First-principles data

## Al₇BN₈ [Cm], iron-for-boron substitution (Fe_B), ordered phase of the alloy
HSE results
nearest-neighbour distance dNN of Fe (neighbour: N), charge -3: 2.06 Å
Fe off-site displacement, q = -3: 0.09 Å